Simulation summary

dissociative electron attachment to gas-phase AsCl producing As⁻ and Cl by PBE0-D3(BJ)//ωB97X-D3(BJ) (remark: not checked against measurements) → thermochemical onset at 0 K 2.44 eV
gas-phase dissociative electron attachment e⁻ + SnMe3(OiPr) → SnMe3 + OiPr⁻ by r²SCAN-D4//ωB97X-D3(BJ) (remark: not checked against measurements) → thermochemical onset at 0 K 1.67 eV
gas-phase dissociative ionization e⁻ + RuMe3 → RuMe2 + CH3⁺ + 2 e⁻ by B2GP-PLYP-D3(BJ)//ωB97X-D3(BJ) (remark: not checked against measurements) → thermochemical onset at 0 K 12.24 eV
dissociative electron capture by Si(SiH3)Cl2 in the gas phase giving SiCl2 + SiH3⁻ by B2GP-PLYP-D3(BJ)//ωB97X-D3(BJ) (remark: not checked against measurements) → thermochemical onset at 0 K 0.34 eV
gas-phase dissociative ionization e⁻ + SiH2(SMe) → SiH2⁺ + SMe + 2 e⁻ by r²SCAN-D4//ωB97X-D3(BJ) (remark: not checked against measurements) → thermochemical onset at 0 K 11.88 eV
gas-phase reaction e + Zr(GeH3)Cl3 → Zr(GeH3)Cl2 + Cl⁺ + 2e by r²SCAN-D4//ωB97X-D3(BJ) (remark: not checked against measurements) → thermochemical onset at 0 K 18.18 eV
gas-phase dissociative electron attachment e⁻ + Mo(MeCp) → Mo⁻ + MeCp by PBE0-D3(BJ)//ωB97X-D3(BJ) (remark: not checked against measurements) → thermochemical onset at 0 K 1.73 eV
gas-phase ion-pair dissociation e⁻ + SnH2(NH2)2 → SnH(NH2)2⁺ + H⁻ + e⁻ by ωB97M-V//ωB97X-D3(BJ) (remark: not checked against measurements) → thermochemical onset at 0 K 8.89 eV
O atom loss on electron ionization of gaseous W(O)H2 leaving a rearranged WH2⁺ cation and 2 free electrons by PBE0-D3(BJ)//ωB97X-D3(BJ) (remark: not checked against measurements) → thermochemical onset at 0 K 15.70 eV
gas-phase ion-pair formation e⁻ + MoCl2(NCMe) → MoCl(NCMe)⁺ + Cl⁻ + e⁻, NCMe: acetonitrile by B2GP-PLYP-D3(BJ)//ωB97X-D3(BJ) (remark: not checked against measurements) → thermochemical onset at 0 K 7.59 eV
dissociative electron capture by Si(O)H(OH) in the gas phase giving Si(O)H + OH⁻ by r²SCAN-D4//ωB97X-D3(BJ) (remark: not checked against measurements) → thermochemical onset at 0 K 3.60 eV
the gas-phase dissociative electron attachment e⁻ + CoH2Cl → CoHCl⁻ + H by B2GP-PLYP-D3(BJ)//ωB97X-D3(BJ) (remark: not checked against measurements; a ground state's spin is unsure; a species has a lower, rearranged form) → thermochemical onset at 0 K -1.37 eV